First-principles data

Compound & Space group & Method & Result \\
\hline
MgNiBN & No. 129 & DFT-PBE & compression modulus 154 GPa \\
BaAgAs & No. 194 & DFT-PBE & magnetic moment 0.00 Bohr magnetons per atom \\